Simulation summary

DFT (r2SCAN) predicts that Au1 Ge4 (No. 68) (+2.4% biaxial strain in the (010) plane) has a maximum first-shell Ge–neighbour separation r$_{max}$ of 2.725 Å.

r²SCANh predicts that C$_{14}$H$_{6}$Br$_{2}$O$_{2}$ (No. 2) has a theoretical direct gap E$_{g}$,dir of 2.016 eV.

PET-OMat-S (machine-learned potential) predicts that Ir1 Mn1 Ni1 Ti1 (No. 131) has a Hill-averaged shear modulus G$_{H}$ of 78.33 GPa, a Young's modulus (Voigt–Reuss–Hill average) of 203.3 GPa, a C$_{11}$ of 226.4 GPa, a C$_{12}$ of 105.6 GPa, a C$_{13}$ of 147.3 GPa and a C$_{33}$ of 289.4 GPa.

DFT (r2SCAN) gives W3VCrN5 (R3m) (at 1.5 GPa) (remark: not the ground state) a D(E) averaged from about 0.2 eV below to about 0.2 eV above E$_{F}$ of 0.496 states/eV per atom, a spin polarisation near the Fermi level of 34.52 % and a largest single-site spin moment (m$_{max}$) of 2.792 μ_B.